Calculated properties

Compound & Space group & Case & Method & Energy of formation [eV] \\
\hline
LaTaON2 & P1 & neutral N vacancy, N-rich & r²SCAN & 3.26 \\
Au$_3$TiTe$_4$ & P$\bar{4}$3m & neutral Au-site vacancy, Au-rich growth conditions & r2SCAN+rVV10 & 0.66 \\
Gd2Ge2O7 & P1 & neutral Ge vacancy, Ge-rich & r²SCAN & 8.86 \\
TbReB$_4$ & Pbam & neutral Tb-site vacancy, Tb-rich growth conditions & r²SCAN & 4.61 \\
Y$_2$Co$_2$Al & Immm & neutral Y-site vacancy, Y-rich growth conditions & r²SCAN & 2.48 \\
AlIr$_2$O$_6$ & P321 & neutral O-site vacancy, O-rich growth conditions & r²SCAN & 3.91 \\
MgFe(CO3)2 & R-3 & neutral Fe vacancy, Fe-rich & r2SCAN+U & 3.73 \\
CuCd$_2$GaTe$_4$ & I$\bar{4}$ & neutral Te-site vacancy, Te-rich growth conditions & r2SCAN+rVV10 & 2.70 \\
Zn$_2$MnTa$_2$O$_8$ & C2/c & neutral O-site vacancy, O-rich growth conditions & r2SCAN+U & 5.17 \\
Bi3NbO7 & C2221 & neutral O vacancy, O-rich & r²SCAN & 3.49 \\
CuNb$_4$Se$_8$ & P6$_3$/mmc & neutral Se-site vacancy, Se-rich growth conditions & r2SCAN+rVV10 & 2.88 \\
TbCu3Te3 & R-3 & neutral Te vacancy, Te-rich & r2SCAN+rVV10 & 2.47 \\
galenobismutite (PbBi$_2$S$_4$) & - & neutral Bi-site vacancy, Bi-rich growth conditions & r2SCAN+rVV10 & 2.97 \\
BiAl(BO3)2 & R-3 & neutral O vacancy, O-rich & r²SCAN & 6.06 \\
Li$_2$PbGeS$_4$ & I$\bar{4}$2m & neutral S-site vacancy, S-rich growth conditions & r²SCAN & 1.97 \\
Ga$_3$AsTe$_2$Se & Cm & neutral Se-site vacancy, Se-rich growth conditions & r2SCAN+rVV10 & 1.88 \\
LaZnGeO & P4/nmm & neutral O-site vacancy, O-rich growth conditions & r²SCAN & 4.72 \\
ScIn$_3$S$_6$ & R3 & neutral In-site vacancy, In-rich growth conditions & r2SCAN+rVV10 & 4.66 \\
La$_4$ZrN$_4$ & R$\bar{3}$m & neutral N-site vacancy, N-rich growth conditions & r²SCAN & 3.36 \\
Sc$_2$SiS & Cmcm & neutral S-site vacancy, S-rich growth conditions & HSE06 & 4.37 \\
LiScGeO4 & Pnma & neutral O vacancy, O-rich & r²SCAN & 3.79 \\
Cu2HgSnTe2S2 & C2 & neutral Cu vacancy, Cu-rich & r²SCAN & 0.54 \\
IrZn$_3$ & Pm$\bar{3}$m & neutral Ir-site vacancy, Ir-rich growth conditions & r²SCAN & 0.49 \\
Sr$_3$Ga$_4$O$_9$ & P$\bar{1}$ & neutral O-site vacancy, O-rich growth conditions & r²SCAN & 4.26 \\